Calculated properties

hydroxylated α-cristobalite SiO2(101) (single silanols, 4.9 OH/nm²), C atom (in C3H7ClSi; bonded to 3 H and C) of the adsorbed product of the step O-Si(nPr)Cl2* + H → O-Si(nPr)Cl* + HCl (earlier: Si(nPr)Cl3 binds at O-H and loses Cl as HCl), coverage 0.61 per nm² by r²SCAN ΔSCF on r²SCAN+rVV10 geometries (remark: not checked against measurements; the product may have lower forms) => core-level C 1s binding-energy shift (relative to C bonded to 3 H and C in gaseous Si(nPr)Cl3) -0.66 eV, initial-state part of the C 1s shift (relative to C bonded to 3 H and C in gaseous Si(nPr)Cl3) 0.02 eV, final-state (screening) part of the C 1s shift (relative to C bonded to 3 H and C in gaseous Si(nPr)Cl3) -0.68 eV
Si3N4 on (001)-oriented Si, N atom (bonded to 4 Si at 1.78 to 1.98 Å; 3.0 Å from the defect's centre; 1.8 Å into the amorphous Si3N4 from the interface) at an N vacancy (charge 0; spin moment 1 μB; 3.3 Å into the amorphous Si3N4 from the interface) in a stack by HSE06 (remark: one small model of the interface) => intrinsic-atomic-orbital (IAO) charge of N (ground state) -0.98 e
cubic MgO (Fm-3m, #225), O knock-on, bonded to 6 Mg, 184-atom cell at 0 K, kicked about 3° off [111], 53° from pointing at a bonded neighbour, on a line that passes 0.2 Å from the Mg atom 3.6 Å ahead, one trajectory after a recoil of 67.5 eV by r²SCAN molecular dynamics => distance of the struck atom from its site (at 313.99 fs) 2.76 Å
a-InGaZnO4 (low density, 4.75 g/cc), O atom (bonded to 1 In, 1 Ga and 1 Zn; 2.97 Å from the defect) at an O vacancy (charge +2; the missing O was bonded to 1 In and 1 Ga; nearest metals In at 2.4 Å, Ga at 2.5 Å, In at 3.0 Å, Ga at 3.3 Å and Zn at 3.3 Å) by r²SCAN (remark: such values missed their lab check; a learned potential made the glass; includes a lasting rearrangement of the glass; the sign means little, as η is near 1) => quadrupole coupling C_Q of ¹⁷O 4.21 MHz, field-gradient asymmetry η 0.91